Simulation summary

## B2 MnNi (No. 221), +0.8% [110] uniaxial strain
HSE06 results
mean density of states in a window of roughly ±0.2 eV centred on E<sub>F</sub>: 0.134 states/eV per atom
spin polarization ratio near the Fermi energy: 100 %
largest local spin magnetic moment μ<sub>spin</sub>: 4.074 μ_B
elastic strain energy: 0.368 meV per atom
uniaxial tensile stress (negative in compression): 1.489 GPa

## TaNbCo$_3$Cu (R3m)
PBEsol results
mean density of states in a window of roughly ±0.2 eV centred on E<sub>F</sub>: 1.193 states/eV per atom

## MgZr<sub>3</sub> (No. 139), under biaxial strain of +0.75% in the (001) plane
HSE06 results
remark: doubtful: the average over energy may be far from the value at the Fermi level itself, and can even change the other way
mean density of states in a window of roughly ±0.2 eV centred on E<sub>F</sub>: 0.575 states/eV per atom

## Rh3NiGa2 (P-3m1), +0.75% shear strain between [0001] and [11-20]
PBEsol results
mean density of states in a window of roughly ±0.2 eV centred on E<sub>F</sub>: 0.935 states/eV per atom
largest local spin magnetic moment μ<sub>spin</sub>: 0.461 μ_B
elastic strain energy: 0.153 meV per atom
shearing stress: 0.504 GPa

## BaPtP2 (P2/m)
BEEF-vdW results
mean density of states in a window of roughly ±0.2 eV centred on E<sub>F</sub>: 0.101 states/eV per atom

## tin (No. 12)
r2SCAN results
mean density of states in a window of roughly ±0.2 eV centred on E<sub>F</sub>: 0.042 states/eV per atom

## InNiY<sub>2</sub> (No. 123)
r2SCAN results
mean density of states in a window of roughly ±0.2 eV centred on E<sub>F</sub>: 0.577 states/eV per atom
polarization-averaged intraband plasma energy: 4.794 eV
unscreened plasma energy in the basal plane: 4.858 eV
Drude plasma energy ħω_p along the c axis: 4.663 eV
ρ × λ (directional average): 13.53 10⁻¹⁶ Ω m²
ρ<sub>0λ</sub> within the basal plane: 13.15 10⁻¹⁶ Ω m²

## YAu2Ga3 (P6/mmm), on the lattice of YRh2Ga3
PBEsol results
mean density of states in a window of roughly ±0.2 eV centred on E<sub>F</sub>: 0.272 states/eV per atom
polarization-averaged intraband plasma energy: 5.847 eV
unscreened plasma energy in the basal plane: 5.998 eV
Drude plasma energy ħω_p along the c axis: 5.532 eV
ρ × λ (directional average): 13.62 10⁻¹⁶ Ω m²
ρ<sub>0λ</sub> within the basal plane: 12.56 10⁻¹⁶ Ω m²

## LaPdCuZn (R3m), -1.2% biaxial strain in the (11-20) plane
r²SCAN+D3(BJ)-ATM+SOC results
mean density of states in a window of roughly ±0.2 eV centred on E<sub>F</sub>: 0.557 states/eV per atom
Fermi-surface average of v<sub>F</sub>: 5.171 10⁵ m/s
elastic strain energy: 2.155 meV per atom
avg. in-plane stress (+ = tension): -1.554 GPa

## CoFe<sub>3</sub>Nb<sub>2</sub> (No. 166)
HSE03 results
mean density of states in a window of roughly ±0.2 eV centred on E<sub>F</sub>: 0.766 states/eV per atom
spin polarization ratio near the Fermi energy: 64.07 %
largest local spin magnetic moment μ<sub>spin</sub>: 3.200 μ_B

## Be<sub>2</sub>MgSb<sub>2</sub> (No. 164)
r2SCAN results
mean density of states in a window of roughly ±0.2 eV centred on E<sub>F</sub>: 0.050 states/eV per atom

## Ba<sub>4</sub>GeP (No. 123)
PBEsol results
mean density of states in a window of roughly ±0.2 eV centred on E<sub>F</sub>: 0.742 states/eV per atom
G<sub>H</sub>: 9.92 GPa
Young's modulus (Voigt–Reuss–Hill average): 26.54 GPa
C<sub>11</sub>: 41.07 GPa
C<sub>12</sub>: 26.96 GPa
C<sub>13</sub>: 13.50 GPa

## CGe<sub>6</sub>Si (No. 160), -1% [0001] uniaxial strain
optB86b-vdW results
mean density of states in a window of roughly ±0.2 eV centred on E<sub>F</sub>: 0.069 states/eV per atom

## CoGaPtTi (No. 119), under an applied pressure of 4 GPa
HSE06 results
mean density of states in a window of roughly ±0.2 eV centred on E<sub>F</sub>: 0.086 states/eV per atom

## IrLaSr<sub>2</sub>Y (No. 123)
PBEsol results
mean density of states in a window of roughly ±0.2 eV centred on E<sub>F</sub>: 1.015 states/eV per atom
G<sub>H</sub>: 16.65 GPa
Young's modulus (Voigt–Reuss–Hill average): 43.58 GPa
C<sub>11</sub>: 66.85 GPa
C<sub>12</sub>: 12.55 GPa
C<sub>13</sub>: 22.60 GPa

## LiPtZn (No. 107), in the PtAuZn lattice
HISS results
mean density of states in a window of roughly ±0.2 eV centred on E<sub>F</sub>: 0.214 states/eV per atom
Fermi-surface average of v<sub>F</sub>: 10.38 10⁵ m/s

## Co2NiAl (P4/mmm), -3% uniaxial strain along [110], other dimensions held
HSE03 results
mean density of states in a window of roughly ±0.2 eV centred on E<sub>F</sub>: 0.307 states/eV per atom
spin polarization ratio near the Fermi energy: -2.16 %
largest local spin magnetic moment μ<sub>spin</sub>: 1.979 μ_B
elastic strain energy: 13.79 meV per atom
uniaxial tensile stress (negative in compression): -13.07 GPa

## CuPtRuTi (No. 47)
PBEsol results
mean density of states in a window of roughly ±0.2 eV centred on E<sub>F</sub>: 0.941 states/eV per atom
Fermi-surface average of v<sub>F</sub>: 2.606 10⁵ m/s
G<sub>H</sub>: 98.91 GPa
Young's modulus (Voigt–Reuss–Hill average): 260.4 GPa
polarization-averaged intraband plasma energy: 4.189 eV
ρ × λ (directional average): 9.589 10⁻¹⁶ Ω m²

## BGe<sub>2</sub>Ru<sub>2</sub>Sr (No. 123)
vdW-DF-C09 results
mean density of states in a window of roughly ±0.2 eV centred on E<sub>F</sub>: 0.359 states/eV per atom

## HfMg<sub>2</sub>Pt<sub>4</sub>Zr (No. 123)
LDA results
mean density of states in a window of roughly ±0.2 eV centred on E<sub>F</sub>: 0.493 states/eV per atom

## CuNbNi<sub>2</sub> (No. 123), in the NbIr<sub>2</sub>Cu lattice
HISS results
mean density of states in a window of roughly ±0.2 eV centred on E<sub>F</sub>: 0.490 states/eV per atom
spin polarization ratio near the Fermi energy: 10.62 %
largest local spin magnetic moment μ<sub>spin</sub>: 1.075 μ_B

## AlCMo (No. 129), in the NbAlC lattice
WC results
mean density of states in a window of roughly ±0.2 eV centred on E<sub>F</sub>: 0.501 states/eV per atom

## Mo3Si2 (P4/mbm)
r2SCAN results
mean density of states in a window of roughly ±0.2 eV centred on E<sub>F</sub>: 0.559 states/eV per atom

## As<sub>2</sub>GaIn<sub>3</sub>N<sub>2</sub> (No. 35)
HSE06 results
mean density of states in a window of roughly ±0.2 eV centred on E<sub>F</sub>: 0.085 states/eV per atom

## AgCuScZn (No. 216)
rMS-RPBEl results
mean density of states in a window of roughly ±0.2 eV centred on E<sub>F</sub>: 0.567 states/eV per atom
Fermi-surface average of v<sub>F</sub>: 5.561 10⁵ m/s

## L12 MnNi<sub>3</sub>, under biaxial strain of -0.8% in the (001) plane
HSE06 results
mean density of states in a window of roughly ±0.2 eV centred on E<sub>F</sub>: 0.305 states/eV per atom
spin polarization ratio near the Fermi energy: -22.08 %
largest local spin magnetic moment μ<sub>spin</sub>: 3.938 μ_B
elastic strain energy: 0.598 meV per atom
avg. in-plane stress (+ = tension): -1.317 GPa
measured: unstrained MnNi3 (Pm-3m): ordered moment 3.2 μB (for Mn, ordered alloy)

## AsCdSbSn (No. 160), +4.5% [0001] uniaxial strain
PBEsol+D3(BJ) results
mean density of states in a window of roughly ±0.2 eV centred on E<sub>F</sub>: 0.107 states/eV per atom
elastic strain energy: 12.03 meV per atom
uniaxial tensile stress (negative in compression): 2.925 GPa

## AlB<sub>4</sub>Re (No. 191)
MS-PBEl results
mean density of states in a window of roughly ±0.2 eV centred on E<sub>F</sub>: 0.332 states/eV per atom

## B<sub>2</sub>Co<sub>2</sub>Nb (No. 139)
PBEsol results
mean density of states in a window of roughly ±0.2 eV centred on E<sub>F</sub>: 0.648 states/eV per atom
G<sub>H</sub>: 188.7 GPa
Young's modulus (Voigt–Reuss–Hill average): 469.0 GPa
C<sub>11</sub>: 494.3 GPa
C<sub>12</sub>: 215.1 GPa
C<sub>13</sub>: 199.7 GPa

## C<sub>2</sub>GaSeTi<sub>4</sub> (No. 187)
LDA results
mean density of states in a window of roughly ±0.2 eV centred on E<sub>F</sub>: 0.263 states/eV per atom

## CsCo2P2 (I4/mmm), -0.8% uniaxial strain along [001]
PBEsol results
mean density of states in a window of roughly ±0.2 eV centred on E<sub>F</sub>: 0.445 states/eV per atom
elastic strain energy: 0.321 meV per atom
uniaxial tensile stress (negative in compression): -0.626 GPa

## Heusler LuPd<sub>2</sub>Sn, in the ScPd<sub>2</sub>Sn lattice
r2SCAN results
mean density of states in a window of roughly ±0.2 eV centred on E<sub>F</sub>: 0.396 states/eV per atom
Fermi-surface average of v<sub>F</sub>: 6.048 10⁵ m/s
polarization-averaged intraband plasma energy: 4.840 eV
ρ × λ (directional average): 13.84 10⁻¹⁶ Ω m²